Computed values

When a neutral Mg-on-Al antisite in CaMgAl4 (F-43m) (48-atom cell) is calculated with DFT-r2SCAN, the N(E) within ~0.4 eV of E_F is 0.467 states/eV per atom.
We ran DFT-HSE06 on a Sr atom occupying a Ba lattice site in NaBaNb2O6 (P4/mmm, no. 123) (25% Sr-doped) and found that its N(E) within ~0.4 eV of E_F is 0.157 states/eV per atom.
We ran DFT-r2SCAN on a Ni atom occupying a Pd lattice site in PdAl5 (I4/mcm, no. 140) (site fraction 1/8) and found that its N(E) within ~0.4 eV of E_F is 0.253 states/eV per atom.
We ran DFT-PBEsol on an Al atom occupying a Ta lattice site in rock-salt tantalum carbide (12.5% Al-doped) and found that its N(E) within ~0.4 eV of E_F is 0.300 states/eV per atom.
We ran DFT-HSE06 on a neutral Ga-site vacancy in Ca2AuGa (P4/mmm, no. 123) (supercell size: 32 atoms) and found that its N(E) within ~0.4 eV of E_F is 0.483 states/eV per atom.
We ran DFT-PBEsol on vanadium at a substitutional site in gold (Au) (Fm-3m, no. 225) (site fraction 1/27) and found that its N(E) within ~0.4 eV of E_F is 0.416 states/eV per atom, its spin polarisation in the vicinity of the Fermi level is 26.35 % and its maximum local spin moment is 2.403 μB.
When Hf2TaS4Se2 (P3m1, no. 156) is calculated with r²SCAN+rVV10, the N(E) within ~0.4 eV of E_F is 0.259 states/eV per atom.
When a neutral Sn-site vacancy in Ag2CoSn3Se8 (R-3m, no. 166) (supercell size: 28 atoms) is calculated with DFT-PBEsol, the N(E) within ~0.4 eV of E_F is 0.489 states/eV per atom, the net spin magnetization integrated over the cell is 0.000 μB and the maximum local spin moment is 0.000 μB.
When a neutral Ga-site vacancy in PdGaF6 (P-1, no. 2) (supercell size: 32 atoms) is calculated with DFT-r2SCAN, the N(E) within ~0.4 eV of E_F is 0.271 states/eV per atom.
We ran DFT-r2SCAN on GeCr2VSe6 (R3, no. 146) and found that its N(E) within ~0.4 eV of E_F is 0.331 states/eV per atom, its spin polarisation in the vicinity of the Fermi level is 37.99 % and its maximum local spin moment is 3.049 μB.
When a neutral Zn-site vacancy (8-fold site) in Mg5CuZn4 (P4/mmm, no. 123) (supercell size: 40 atoms) is calculated with DFT-r2SCAN, the N(E) within ~0.4 eV of E_F is 0.287 states/eV per atom.
When Ca6PdSb2 (P-62m, no. 189) is calculated with DFT-HSE06, the N(E) within ~0.4 eV of E_F is 0.461 states/eV per atom.